Computed values

When the gas-phase reaction WCl2(OiPr)4 → WCl2(OiPr)3 + OiPr is calculated with ωB97M-V//PBE0-D3(BJ) (remark: not checked against measurements), the DH_298 (bond dissociation enthalpy) is 307.9 kJ mol⁻¹, the reaction Gibbs energy, Δ_rG, at T = 298 K and p = 1 bar is 246 kJ mol⁻¹, the reaction Gibbs energy, Δ_rG, at T = 500 K and p = 1 bar is 203 kJ mol⁻¹ and the reaction Gibbs energy, Δ_rG, at T = 700 K and p = 1 bar is 159 kJ mol⁻¹.
When the gas-phase reaction SbMe2(NEtMe) → SbMe2 + NEtMe is calculated with ωB97M(2)//PBE0-D3(BJ) (remark: not checked against measurements), the DH_298 (bond dissociation enthalpy) is 228.3 kJ mol⁻¹.
When the gas-phase reaction Ba(NMe2)2 → Ba(NMe2) + NMe2 is calculated with CCSD(T)//PBE0-D3(BJ) (remark: not checked against measurements), the DH_298 (bond dissociation enthalpy) is 254.6 kJ mol⁻¹.
When the gas-phase reaction PMe2(CF3) → PMe2 + CF3 is calculated with r2SCAN-D4//PBE0-D3(BJ), the DH_298 (bond dissociation enthalpy) is 292.0 kJ mol⁻¹.